HSE06 hybrid DFT predicts that a lanthanum dopant on an yttrium site (La_Y) in YScIn₂N₄ [P2₁/m, No. 11] (1 of 4 replaced) has a substitution energy of 1.5 eV.